Computed values

LiAc3V2O9 (space group C2, #5); r2SCAN+U; formation energy per atom: -3.23 eV per atom
V2Fe2Au (space group P4/mbm, #127); r2SCAN; formation energy per atom: 0.09 eV per atom
CsRbUSe3 (space group C2/c, #15); r2SCAN+rVV10; formation energy per atom: -1.48 eV per atom
La3RhAl3Si2 (space group P-62m, #189); r2SCAN; formation energy per atom: -0.77 eV per atom
Sc2AuSn (space group I4/mmm, #139); r2SCAN; formation energy per atom: -0.71 eV per atom
PdPt4Cu4 (space group I4/mmm, #139); r2SCAN; formation energy per atom: -0.11 eV per atom
Sr2GaGeSe5 (space group Cmc21, #36); r2SCAN+rVV10; formation energy per atom: -1.29 eV per atom
Cs3Rb2PuF9 (space group P-3m1, #164); r2SCAN; formation energy per atom: -3.24 eV per atom
Na3Ga3Te2O12 (space group Ia-3d); r2SCAN; formation energy per atom: -1.75 eV per atom
U3O8 (space group Cmmm, #65); r2SCAN+U; formation energy per atom: -3.37 eV per atom; vs measured: U3O8 (Amm2): formation enthalpy = -3535 kJ/mol (298 K)
Ta3SnC2 (space group P63/mmc, #194); r2SCAN; formation energy per atom: -0.47 eV per atom
ordered Ba0.5Sr0.5ZnGa (space group P-3m1, #164); r2SCAN; formation energy per atom: -0.39 eV per atom